DFT results

We ran DFT-r2SCAN on magnesium cadmium tungsten oxide (Mg2CdWO6) (#146) and found that its net spin moment is 0.00 μ_B/atom.
We ran r2SCAN+rVV10 on NiPTe3 (C2/m) and found that its net spin moment is 0.00 μ_B/atom.
When magnesium zinc sulfide (MgZnS2) (#115) is calculated with DFT-HSE06, the net spin moment is 0.00 μ_B/atom.
When Mg8Hg3RuS12 (P1) is calculated with HSEsol, the net spin moment is 0.00 μ_B/atom.
We ran DFT-r2SCAN on thallium calcium bromide (TlCaBr3) (#62) and found that its net spin moment is 0.00 μ_B/atom.
We ran r2SCAN+rVV10 on strontium lanthanum oxide (SrLaO) (#12) (remark: the magnetic order is undecided) and found that its net spin moment is 0.00 μ_B/atom.
We ran DFT-r2SCAN on the Gd-Mg-Rh compound GdMg2Rh (#63) (remark: the magnetic order is undecided) and found that its net spin moment is 0.00 μ_B/atom.
When BiSb7Te12 (C2/m) is calculated with r2SCAN+rVV10, the net spin moment is 0.00 μ_B/atom.
When samarium copper sulfide (Sm2CuS) (#63) is calculated with DFT-r2SCAN (remark: 4f moments left out), the net spin moment is 0.00 μ_B/atom.
When Sr2Au3In2 (Cmcm) is calculated with DFT-r2SCAN, the net spin moment is 0.00 μ_B/atom.
When barium erbium copper sulfide (BaErCuS3) (#63) is calculated with DFT-r2SCAN (remark: 4f moments left out), the net spin moment is 0.00 μ_B/atom.
We ran DFT-HSE06 on calcium magnesium vanadium oxide (Ca7MgV8O16) (#12) and found that its net spin moment is 0.00 μ_B/atom.
We ran r2SCAN+rVV10 on La3AsTe3 (#11) and found that its net spin moment is 0.00 μ_B/atom.
We ran DFT-r2SCAN on vanadium boride (VB3) (#12) and found that its net spin moment is 0.00 μ_B/atom.
We ran r2SCAN+U on cobalt chromium hafnium fluoride (CoCr8Hf7F48) (#2) (remark: the magnetic order is undecided) and found that its net spin moment is 0.52 μ_B/atom.
We ran r2SCANh on AgCuZnSnTe4 (I-4) and found that its net spin moment is 0.00 μ_B/atom.